{"formula": "step in which adsorbed AlI2 and adsorbed NiCl2 react to give adsorbed AlClI2 and adsorbed NiCl on Al/Ni-terminated NiAl(110)", "xc": "rev-vdW-DF2", "remark": "this method missed its lab check; further bonds break past the saddle", "activation barrier from the separately adsorbed reactants [eV]": 0.35}
{"formula": "bare amorphous HfO2", "case": "etch step *Hf + *OH + HBr(g) → *Hf-Br + H2O(g) (HBr turning OH into H2O; once the site has reacted with 1 HBr), 1.19 nm² cell", "xc": "transition-state theory on ωB97M-V//r2SCAN+rVV10", "remark": "not checked against measurements; one patch of a glass that a learned potential made; the barrier may be largely the molecule's release from another site; the products lie above the transition state", "log10 of the rate of crossing the barrier in s⁻¹ (from the gas at 1 Torr, per free site, 250 °C)": -6.5, "log10 of the rate of crossing the barrier in s⁻¹ (from the gas at 1 Torr, per free site, 600 °C)": -2.7, "log10 of the rate constant of crossing the barrier in s⁻¹ (from the adsorbed state, 25 °C)": -14.0, "log10 of the rate constant of crossing the barrier in s⁻¹ (from the adsorbed state, 250 °C)": -2.6, "log10 of the rate constant of crossing the barrier in s⁻¹ (from the adsorbed state, 600 °C)": 3.5}
{"formula": "AlEt3 adsorbed on bare monoclinic ZrO2(-111)", "case": "coverage 0.75 per nm², intact", "xc": "HSE06-D3//r2SCAN+rVV10", "remark": "not checked against measurements; counts from the monomer, though the vapour can be largely dimers", "adsorption energy (negative if bound) [eV]": -2.82}
{"formula": "hydroxylated anatase TiO2(001), OH_t density = 4.7 nm⁻² (t = terminal)", "case": "reaction (O)2TiCl2* + H2O → (O)2TiCl(OH)* + HCl (co-reactant's ligand exchange; following O-H* + TiCl4 → O-TiCl3* + HCl and then O-H* + O-TiCl3* → (O)2TiCl2* + HCl; the grafted Ti is bonded to two O of the surface), 1.28 nm² cell", "xc": "r2SCAN+rVV10", "Bader charge of the reacting Ti atom at the transition state [e]": 2.24, "Bader charge of the reacting Cl atom at the transition state [e]": -0.67, "Bader charge of the reacting O atom at the transition state [e]": -1.23, "Bader charge of the reacting H atom at the transition state [e]": 0.59}
{"formula": "magnesium- and niobium-codoped wurtzite GaN, with 8.33% and 4.17% of cation sites occupied, respectively", "case": "stress-free, one quasi-random Ga42Mg4Nb2N48 cell, single domain", "xc": "r2SCAN+rVV10", "remark": "this method missed its lab check", "piezoelectric constant d33 [pm/V]": 3.7, "piezoelectric constant d31 [pm/V]": -1.7, "piezoelectric constant d15 [pm/V]": -3.3, "piezoelectric constant d33,f of a clamped film (along c) [pm/V]": 2.66}
{"formula": "gas-phase dissociative electron attachment e⁻ + SbMe2(SMe) → SbMe(SMe)⁻ + CH3", "xc": "B2GP-PLYP-D3(BJ)//ωB97X-D3(BJ)", "remark": "not checked against measurements", "thermochemical threshold energy at 0 K [eV]": 1.08}
{"formula": "gas-phase dissociative ionization e⁻ + AlMe2(SiH3) → AlMe(SiH3) + CH3⁺ + 2 e⁻", "xc": "ωB97M-V//ωB97X-D3(BJ)", "remark": "not checked against measurements", "thermochemical threshold energy at 0 K [eV]": 13.26}
{"formula": "silicon dangling bond with three oxygen back bonds near the interface between SiO2 and Si(001) (model 2)", "case": "2.6 Å into the amorphous SiO2 from interface 1, total charge 0, reaction: Si-H + NH3 → Si-NH2 + H2", "xc": "DFT-HSE06", "remark": "one path at one site in one model; an end point may not be fully relaxed; not checked against measurements", "energy of the initial state relative to the neutral passivated site alone and NH3 in the gas [eV]": 0.03, "energy of the final state relative to the neutral passivated site alone and NH3 in the gas [eV]": -0.10}
{"formula": "clean (110) surface of tungsten", "case": "reaction Hthd → C11H19O2* + H* (in which further bonds part too; Hthd = 2,2,6,6-tetramethyl-3,5-heptanedione (enol)), 1.48 nm² cell, gas at 10 Pa", "xc": "transition-state theory on rev-vdW-DF2//r2SCAN+rVV10", "remark": "this method missed its lab check on sticking probabilities; other bonds change too", "log10 of the net rate per site in s⁻¹, ignoring competing reactions (150 °C)": 4.3, "log10 of the net rate per site in s⁻¹, ignoring competing reactions (250 °C)": 4.2, "log10 of the net rate per site in s⁻¹, ignoring competing reactions (350 °C)": 4.2, "log10 of the net rate per site in s⁻¹, ignoring competing reactions (450 °C)": 4.2}
{"formula": "ScRu2", "sg": "P63/mmc", "case": "r2SCAN structure", "xc": "LAK", "ballistic conductance per area (across the (0001) plane) [×10¹⁵ S/m²]": 0.917, "ballistic conductance per area (across the (10-10) plane) [×10¹⁵ S/m²]": 0.570, "ballistic conductance per area (across the (11-20) plane) [×10¹⁵ S/m²]": 0.589, "ballistic conductance per area (across the (10-11) plane) [×10¹⁵ S/m²]": 0.695}
{"formula": "β-gallium(III) oxide", "case": "Cl_O–C_O pair, in its lowest form at each charge", "xc": "DD-r2SCAN", "remark": "not checked against measurements", "lowest principal value of the elastic dipole (positive if it expands the crystal) (charge +1, Fermi level at the valence band top) [eV]": 10.6, "middle principal value of the elastic dipole (positive if it expands the crystal) (charge +1, Fermi level at the valence band top) [eV]": 21.6, "highest principal value of the elastic dipole (positive if it expands the crystal) (charge +1, Fermi level at the valence band top) [eV]": 23.4}
{"formula": "(101) surface of α-cristobalite SiO2 with 4.9 Q³ silanols/nm²", "case": "band of the O-H stretch of weakly hydrogen-bonded OH bonded to Si (2 modes per cell) at the reacting site after the step O-H* + Si(nPr)Cl3 → O-Si(nPr)Cl2* + HCl, 1.6 nm² cell", "xc": "DFT-PBEsol", "remark": "not checked against measurements; the product may have lower forms; rough, from few k-points", "infrared intensity (per cell, summed over both in-plane directions) [km/mol]": 1100}
{"formula": "reaction Hf(N(CH3)2)N* → HfN* + N(CH3)2* on Hf/N-terminated HfN(100)", "xc": "RPBE//rev-vdW-DF2", "remark": "this method puts whole depositions too far uphill; the program warned about an electronic state", "reaction energy (each species adsorbed separately) [eV]": 0.31}
{"formula": "bare (100)-oriented TaC surface", "case": "recoil ejection of C from the surface, kick along the outward normal to the C atom, which has 5 C-Ta bonds to the surface and is outermost, 0.79 nm² cell at 0 K, one trajectory after a recoil of 9.255 eV", "xc": "r2SCAN molecular dynamics", "gain in potential energy (at 4.48 fs) [eV]": 0.79, "gain in potential energy (at 9.33 fs) [eV]": 2.65, "gain in potential energy (at 13.99 fs) [eV]": 4.47, "gain in potential energy (at 20.88 fs) [eV]": 6.27, "gain in potential energy (at 29.58 fs) [eV]": 7.22, "gain in potential energy (at 38.38 fs) [eV]": 7.71}
{"formula": "LiLaSn2", "sg": "Cmcm", "case": "r2SCAN structure, axes c < a < b", "xc": "PBEsol + Boltzmann transport with a constant relaxation time", "remark": "the same calculation in r2SCAN missed its lab check on Hall coefficients for a constant mean free path; so anisotropic that a polycrystal's value can lie far from the mean", "ordinary weak-field Hall coefficient at 295 K (negative if electron-like) (field along a) [×10⁻¹⁰ m³/C]": -17.3, "ordinary weak-field Hall coefficient at 295 K (negative if electron-like) (field along b) [×10⁻¹⁰ m³/C]": 2.82, "ordinary weak-field Hall coefficient at 295 K (negative if electron-like) (field along c) [×10⁻¹⁰ m³/C]": -16.5, "ordinary weak-field Hall coefficient at 295 K (negative if electron-like) (averaged over directions) [×10⁻¹⁰ m³/C]": -10.3}
{"formula": "(010) face of MnP-type PtSi with an isolated C adatom in each surface cell", "case": "134 Å² surface cell", "xc": "LAK + Boltzmann transport", "remark": "the same calculation in r2SCAN missed its lab check on pure metals", "diffuseness 1 - p of electron scattering (share of drift momentum lost, 0 if specular)": 0.749, "added resistivity times thickness per surface of a thick film (averaged over current directions) [μΩ cm nm]": 21.47, "added resistivity times thickness per surface of a thick film (current along [100]) [μΩ cm nm]": 22.91, "added resistivity times thickness per surface of a thick film (current along [001]) [μΩ cm nm]": 20.04, "diffuse-scattering cross-section per defect [Å²]": 57.5, "rise in resistivity times thickness over the clean surface's, scaled to one defect per nm² [μΩ cm nm]": 16.48}
{"formula": "(2×2) phase of fcc-site O on Ir(111) at 1/4 ML coverage", "case": "F atom (bonded to Ir of the surface; F-surface Ir 2.00 Å; one of 2 alike) of reacted NF3 (split into NO (with O from the slab, with no bond to the surface) and 3 × F (on Ir)), coverage 0.98 per nm²", "xc": "PBEsol ΔSCF on r2SCAN+rVV10 geometries", "remark": "its lab check passed, but had no case like this; other products may be lower", "core-level F 1s binding energy (from the Fermi level, calibrated to one measured line) [eV]": 682.52}
{"formula": "a single W adatom on Ru(0001)", "case": "unreacted with the surface", "xc": "RPBE", "remark": "the same calculation in r2SCAN+rVV10 missed its lab check", "binding energy against the free atom (positive if bound) [eV]": 6.31}
{"formula": "gas-phase dissociation SnH2(OMe2)⁺ → SnH2⁺ (as loosely held pieces) + Me2O", "xc": "ωB97M-V//ωB97X-D3(BJ)", "remark": "not checked against measurements", "dissociation energy at 0 K [eV]": 1.06}
{"formula": "[Au(C2H3N3)(OH)] dissolved in water", "case": "linear, singlet, ligand bound by 1 ring N, protonated at ring N; ligand, in any protonation state: 1,2,4-triazole", "xc": "ωB97M-V/SMD//B3LYP-D4 with no outer waters", "Wiberg bond order from Au to the ligand's ring N": 0.39, "Wiberg bond order from Au to hydroxide": 0.43}
{"formula": "amorphous In-Ga-Zn oxide (In:Ga:Zn = 1:3:2)", "case": "O atom (bonded to 1 In and 2 Ga; 2.46 Å from the defect) at an O vacancy (charge 0; the missing O was bonded to 1 In and 3 Ga; nearest metals Ga at 1.4 Å, Ga at 1.5 Å, Ga at 2.4 Å, In at 2.4 Å and Ga at 3.2 Å)", "xc": "LAK on r2SCAN geometries", "remark": "such values missed their lab check; a learned potential made the glass", "quadrupole coupling C_Q of ¹⁷O [MHz]": 4.24}
{"formula": "reaction Al(C2H5)(hfac)* → Al(hfac)* + C2H5* on Al-terminated θ-CuAl2(001)", "case": "hfac: hexafluoroacetylacetonate", "xc": "rev-vdW-DF2", "remark": "this method puts whole depositions too far uphill", "reaction energy (each species adsorbed separately) [eV]": 0.85}
{"formula": "interstitial O2 in a-InGaZnO with In:Ga:Zn = 1:3:6", "case": "at a site beside a void where it rests at charge 0 as a triplet O2 molecule, with O bonded to no metal, and O bonded to no metal", "xc": "DFT-r2SCAN", "remark": "a learned potential made the glass; not checked against measurements, and a related check on crystals missed; one site in one model", "transition level below conduction band (0/-2) [eV]": 0.32, "transition level below conduction band (0/-1) [eV]": 0.16, "transition level below conduction band (-1/-2) [eV]": 0.49}
{"formula": "8-formula-unit anatase TiO2 cell containing 1 Al_Ti and 1 Cl_O", "case": "lowest arrangement found, stress-free, space group P1, the ideal anatase cell's axes a ≤ b", "xc": "DFT (LDA)", "remark": "the same calculation in PBEsol on the r2SCAN+rVV10 structure missed its lab check", "optical permittivity along a": 6.43, "optical permittivity along b": 6.16, "optical permittivity along c": 5.94}
{"formula": "polar orthorhombic (Pca21) HfO2 with Fe on 6.25% of the cation sites and compensating vacancies on 1.56% of the O sites", "case": "stress-free, one quasi-random Hf30Fe2O63 cell, single domain, axis 1 the long one and 3 along the polarization as counted from fluorite", "xc": "r2SCAN+rVV10", "remark": "not checked against measurements", "elastic constant C44 [GPa]": 86, "elastic constant C55 [GPa]": 82, "elastic constant C66 [GPa]": 125}
{"formula": "lone Bi atom on free-standing graphene with a six-atom hole made by deleting a single ring", "case": "where it lands", "xc": "r2SCAN+rVV10", "Bader charge of Bi [e]": 1.02, "Hirshfeld moment of Bi [μB]": 0.18, "net spin moment [μB]": 1, "shortest Bi-C distance [Å]": 2.17}
{"formula": "CF3COOH adsorbed on bare NiSi(010), in the setting Pnma, whose b is the shortest axis", "case": "coverage 0.89 per nm², intact", "xc": "vdW-DF2", "remark": "the thin slab distorts; the surface is metastable, as it has a lower form; at best metastable, as a reacted form is lower in r2SCAN+rVV10", "shortest bond from adsorbate O to surface Si [Å]": 1.72}
{"formula": "amorphous mixed oxide of indium, gallium and zinc in the atomic proportions 5:1:6", "case": "O atom (neighbours In at 2.05 Å (which has 5 O), In at 2.15 Å (5 O), In at 2.31 Å (6 O), In at 2.54 Å (6 O); 2.59 Å from the defect) at an O vacancy (charge +2; the missing O was bonded to 3 In and 1 Zn; nearest metals In at 2.4 Å, In at 2.5 Å, Zn at 2.7 Å, In at 2.9 Å and Zn at 3.1 Å), 1 eV broadening, energy scale calibrated to ZnO's measured peak", "xc": "LAK with a full core hole on r2SCAN geometries", "remark": "not checked against measurements; a learned potential made the glass", "peak cross-section of the O K-edge absorption (1st of 4 peaks) [Mb]": 0.39, "peak cross-section of the O K-edge absorption (2nd of 4 peaks) [Mb]": 0.80, "peak cross-section of the O K-edge absorption (3rd of 4 peaks) [Mb]": 0.66, "peak cross-section of the O K-edge absorption (4th of 4 peaks) [Mb]": 0.61}
{"formula": "clean (110)-oriented RuAl surface", "case": "Cl atom (in Cl2Sn; bonded to Sn) of reacted SnCl4 (split into Cl2Sn (on Ru) and 2 × Cl (on Al and Ru)), coverage 1.00 per nm²", "xc": "r2SCAN ΔSCF on r2SCAN+rVV10 geometries", "remark": "its lab check passed, but had no case like this; other products may be lower; a charge-transfer final state, so the main line may lie higher", "core-level Cl 2p3/2 binding energy (from the Fermi level, calibrated to one measured line) [eV]": 197.99}
{"formula": "perovskite SrTiO3 with 6 Ca for Sr in 8 formula units", "case": "one quasi-random cell, stress-free, space group P42mc, pseudocubic axes a ≤ b ≤ c", "xc": "r2SCAN+rVV10", "remark": "not checked against measurements; the perovskite cell's tilts and polarity may come from its cation order", "mean bond angle at the anions that join octahedra [degrees]": 157.5}
{"formula": "Mo(N(CH3)2)4 adsorbed on Mo(110) precovered with 3.4 N(CH3)2 per nm²", "case": "1.75 nm² cell", "xc": "rev-vdW-DF2", "net Bader charge on the adsorbate [e]": -0.95, "work function change on adsorption [eV]": -0.18, "highest harmonic wavenumber of the adsorbate [cm-1]": 3122}
{"formula": "silicon–oxygen bond rupture by F⁻ together with NH4⁺ in water for the Si(OSiH3)2(CH3)–OSiH3 cluster representing a low-k organosilicate", "case": "3 further explicit waters, etchant at 1 mol/L, its parts already together, an alternative to the lowest path found, associative path", "xc": "LC-ωPBE-D3(BJ)/SMD//B3LYP-D4", "remark": "this method missed its lab check", "Gibbs energy barrier at 25 °C (largest rise from the reactants or any minimum reached first) [kJ/mol]": 89.8}